Simulation summary

- Pbcn ZrO2 (011) slab in vacuum (7 cation layers), bare slab, Miller indices for a 5.0 × 5.6 × 5.2 Å cell: r2SCAN+rVV10 (remark: not checked against measurements; the Pbcn crystal isn't quite a minimum; the film left that phase as it relaxed, and what it became depends on the search) mean bond length of surface oxygen with 2 cation neighbours 2.01 angstrom, average Bader charge of 2-fold coordinated surface O -1.27 e, mean bond length of surface oxygen with 3 cation neighbours 2.09 angstrom, average Bader charge of 3-fold coordinated surface O -1.31 e
- bare molybdenum(110), reaction SiH2(NEt2)2 → C8H21N2Si* + H* (by C-H scission; SiH2(NEt2)2 = bis(diethylamino)silane), 1.12 nm² supercell, gas pressure 10 Pa: transition-state theory on optB88-vdW//r2SCAN+rVV10 (remark: r2SCAN+rVV10 missed its lab check on sticking probabilities; crowded by its periodic images; with estimated vibrations) log10(k/s⁻¹) from the adsorbed state at 250 °C 6.7
- short-circuited W(110)/Hf0.5Zr0.5O2(001)/W(110) capacitor with a polar Pca2_1 film, 8 cation planes thick, ordered alloy, bcc W strained to fit the film, abrupt single-domain model, polarization counted from cubic fluorite, with 1/2 O added for each outermost cation at its top interface, polarized toward the top interface, planes counted from the interface that the polarization points away from: r2SCAN+rVV10 (remark: not checked against measurements) average Bader charge of the cations in cation plane 1 2.44 e, average Bader charge of the cations in cation plane 2 2.67 e, average Bader charge of the cations in cation plane 3 2.67 e, average Bader charge of the cations in cation plane 4 2.67 e, average Bader charge of the cations in cation plane 5 2.67 e, average Bader charge of the cations in cation plane 6 2.67 e
- H2SO4-assisted hydrolysis of the Si–O bond in the SiO2 cluster model SiF3-OSiH3 in aqueous solution, associative reaction path, 1 M etchant as a preformed complex, 3 added explicit waters: ωB97M-V/SMD//B3LYP-D4 (remark: this method missed its lab check) ΔG(separated reactants → reactant complex) at 25 °C 26.7 kJ mol⁻¹, Gibbs energy of activation Δ‡G for TS1 measured from the isolated reactants (formation of the Si-O bond, 25 °C) 45.2 kJ mol⁻¹, free energy of intermediate 1 (adduct) at 25 °C with respect to the separated reactants 27.3 kJ mol⁻¹, relative Gibbs energy of the adduct INT2 (25 °C, separated reactants as zero) 39.6 kJ mol⁻¹, Gibbs free energy change at 25 °C from the isolated reactants to the third transition state (transfer of hydrogen) 45.8 kJ mol⁻¹, free energy of adduct intermediate IM3 with respect to the isolated reactants at 25 °C 36.9 kJ mol⁻¹
- BF3 adsorbed on amorphous SiO2 with 4.1 OH per nm², coverage 0.69 per nm², intact: r2SCAN+rVV10 (remark: one small patch, and a learned potential made the glass; the surface is metastable, as it has a lower form; at best metastable, as a reacted form is lower in r2SCAN+rVV10) total Bader charge summed over the adsorbate atoms, net of nuclear charge -0.06 e, change in vacuum level on adsorption 0.56 eV
- the reaction SiHCl* → SiH* + Cl* on Si-terminated PtSi(011) (axes b < a < c): RPBE//rev-vdW-DF2 Ea from the adsorbed reactant 0.47 eV
- gaseous 4-methylamino-3-penten-2-one (Hacnac), C atom (bonded to 3 H and C; C-C 1.49 Å), isolated molecule: r2SCAN+rVV10 bond length d(C-H) 1.09 angstrom
- Mo(HCl)(NH)Cl bound to the (001) face of β-Mo2N terminated by both molybdenum and nitrogen: rev-vdW-DF2 (remark: some starts fell apart, so it may be short-lived) minimum Mo-Mo bond length between adsorbate and surface 2.67 angstrom, nearest-neighbour Cl_ads–Mo_surf distance 2.51 angstrom, nearest-neighbour N_ads–Mo_surf distance 2.03 angstrom, maximum Mo-Cl bond length within the adsorbate 2.71 angstrom, Cl–H bond length in the adsorbate 1.30 angstrom, Mo–N bond length in the adsorbate 1.88 angstrom
- ligand redistribution NbBr5(g) + AlCl3(g) → NbBr4Cl(g) + AlBrCl2(g): collision-limit rate theory on PW6B95-D3(BJ)//ωB97X-D3(BJ) (remark: not checked against measurements; no saddle was found, and the real rate may be far lower) upper-bound log₁₀[k∞(100 °C)/(cm³ molec⁻¹ s⁻¹)] -9.8, upper-bound log₁₀[k∞(200 °C)/(cm³ molec⁻¹ s⁻¹)] -9.7, upper-bound log₁₀[k∞(300 °C)/(cm³ molec⁻¹ s⁻¹)] -9.7, upper-bound log₁₀[k∞(400 °C)/(cm³ molec⁻¹ s⁻¹)] -9.6
- InAs (F-43m) with 6.25% of the In atoms replaced by Ge (1.1×10²¹ cm⁻³), periodically arranged neutral impurities, cell dimensions from r2SCAN+rVV10 for the undoped crystal, no spin-orbit interaction: LAK on r2SCAN geometries (remark: the same calculation in HSE06 missed its lab check; the sampled k-points may miss some valleys) shift of the absorption edge to higher energy in the dopant-free host with the same number of extra electrons in jellium 1.411 eV, optical mass m_opt with the donors replaced by host atoms and jellium at the same free-electron count 0.270 mₑ, unscreened free-carrier plasma energy of the undoped crystal with as many electrons and a uniform neutralising background 2.38 eV
- Ge(100)-(2×1):Cl with one Cl on each dimer atom, etch step (*Ge)GeCl3 + Cl(g) → *Ge• + GeCl4(g) (Cl• breaking the last Ge-Ge back bond; once the site has reacted with 2 Cl2), cell area 1.28 nm²: rev-vdW-DF2//r2SCAN+rVV10 (remark: not checked against measurements; includes the strain of a crowded layer; without the halogen atom's spin-orbit coupling) E_ads before reaction (negative = bound) -0.44 eV, energy of the separated products relative to the separated reactants -3.14 eV, ΔE from separated reactants to adsorbed products, prior to desorption -3.45 eV
- Pbcn HfO2 (100) slab in vacuum (6 cation layers), hkl for a 4.9 × 5.7 × 5.2 Å cell, adsorbate-free, in-plane cell optimized, areas quoted as cleaved: r2SCAN+rVV10 (remark: not checked against measurements) γ_surf (mean of both faces) 2.3 J m-2, excess energy over the monoclinic bulk crystal (space group P21/c) 826.0 meV per cation, energy of the parent bulk crystal relative to the bulk monoclinic (P21/c) phase 120.4 meV per cation, magnitude of the vacuum potential step across the slab 0.00 eV
- tetragonal germanium dioxide, Y_Ge, most stable geometry for each charge state: DD-r2SCAN (remark: not checked against measurements) V_rel (q = 0) 16.4 Å3
- elementary step CH3NH2* + * → CH2NH2* + H* on W(110): harmonic transition-state theory on r2SCAN+rVV10//rev-vdW-DF2 (remark: the same calculation in rev-vdW-DF2 missed its lab check on barriers) 200 °C forward rate constant, log10(k/s⁻¹) 6.3, 300 °C forward rate constant, log10(k/s⁻¹) 7.3, 400 °C forward rate constant, log10(k/s⁻¹) 8.0, base-10 logarithm of the per-site reverse rate constant in s⁻¹ at 300 °C and unit coverages -0.3, log10 of the reactive sticking coefficient at 300 °C 0.0
- clean NiSi(010) (Pnma setting, b the shortest axis), surface Si atom (bonded to 4 Ni and Si, and to O of the adsorbate; 0.1 Å above the adsorbate-free surface's top heavy atom; one of 2 alike) beside reacted CF3COOH (split into OH (on Si) and C2F3O (on Ni and Si)), adsorbate coverage of 0.89 per nm²: r2SCAN on r2SCAN+rVV10 geometries (remark: the thin slab distorts; the surface is metastable, as it has a lower form; other products may be lower) ground-state partial charge on Si from Bader analysis 1.24 e, q_Bader(Si) with the core hole (hole charge included) 0.55 e
- AlN, layered hexagonal, buckling suppressed by constraint, Sc dopant on 16.7% of cation sites, 0 GPa, Al40Sc8N48 quasirandom supercell, single configuration: HSE06 on r2SCAN+rVV10 geometries (remark: this method missed its lab check) calculated band gap Eg (counting any defect levels) 3.5 eV